[DFT-HSE06] KBaSb (P63/mmc): calculated smallest direct gap = 0.984 eV
[DFT-HSE06] wurtzite BeO, -1% uniaxial strain parallel to [11-20]: calculated smallest direct gap = 9.588 eV; vs experimental value: unstrained BeO (wurtzite, P63mc): band gap 10.59 eV